[HSE06] two H atoms trapped in an O vacancy in low-density amorphous InGaZnO4 (ρ = 5.24 g/cm³) (remark: a learned potential made the glass; not checked against measurements; the RPA puts such levels lower in energy): standard deviation over sites of the transition level (+2/0) = 0.09 eV, standard deviation over sites of the transition level (+2/0, after any downhill hop at each charge) = 0.28 eV